First-principles data

DFT-LDA run on tetragonal tin(IV) fluoride (SnF4) (space group I4/mmm, No. 139), freestanding sheet, N = 2 layers finished: electron affinity = 7.35 eV
HSE06@PBE run on GaAlP2 (space group P3m1), (11-20) surface, 5.8 Å film finished: electron affinity = 4.25 eV
HSE06@PBE run on rhombohedral CdGeSe2 (space group R3m, No. 160), freestanding sheet, 1 monolayer (remark: doubtful) finished: electron affinity = 5.52 eV
PBE+D3(BJ) run on rhombohedral Hf2ZrS6 (space group R-3, No. 148), freestanding sheet, 1 monolayer finished: electron affinity = 5.21 eV
DFT-LDA run on Hf2ZrSe6 (space group C2/m), sheet, 2 layers finished: electron affinity = 5.46 eV
vdW-DF-cx run on matlockite-type BaFCl (space group P4/nmm, No. 129), (100) surface plane, 4.4 Å thick film finished: electron affinity = 0.98 eV
r²SCAN run on galena (PbS) (space group Fm-3m), (001) surface, 9.0 Å film finished: electron affinity = 3.39 eV [measured: PbS (Fm-3m): electron affinity = 4.6 eV (300 K)]
GGA-PBE run on orthorhombic Ga3Al2P3As2 (space group Imm2, No. 44), (100) surface plane, 3.9 Å thick film finished: electron affinity = 3.49 eV